{"compound": "Cd2Zn5O7 (cadmium zinc oxide)", "space_group": "R3m, rhombohedral", "method": "DFT (PBE)", "elastic constant C33 [GPa]": 207.9, "elastic constant C44 [GPa]": 23.40}
{"compound": "NaBiF4 (sodium bismuth fluoride)", "space_group": "R-3m, rhombohedral", "method": "DFT (PBE)", "elastic constant C33 [GPa]": 52.89, "elastic constant C44 [GPa]": 20.70}